Computed values

At the r²SCAN+rVV10, from the optical spectrum level, AgTe2 [P21/c] (wavelength: 633, thickness: 10) shows a plasma energy of the free electrons of 3.40 eV.